Computed values

## MnBa2B2O6 [C2/m], alternating spin-up and spin-down (001) planes
PBEsol results
volume: 12.7 Å³ per atom

## ordered Ba0.5Ca0.5Rh2In [P2/m], +1.2% biaxial strain parallel to (001)
r2SCAN results
volume: 24.7 Å³ per atom

## ordered Cd0.5Hg0.5S0.25Te0.75 [P3m1]
LDA results
volume: 31.1 Å³ per atom

## Fe2HfYCGe2 [Cm]
PBEsol results
volume: 14.6 Å³ per atom